Simulation summary

| formula | space group | functional | result |
|---|---|---|---|
| Co₁₄FeNi | Amm2, No. 38 | r²SCAN | resistivity times mean free path along worst axis 10.6 ×10⁻¹⁶ Ω m²; spin polarisation of current 82 % |
| h-LuMnO₃ | P6₃cm, No. 185 | r²SCAN+U shifted to the HSE06 gap | refractive index at 589 nm (across c) 2.18; refractive index at 589 nm (along c) 2.27 |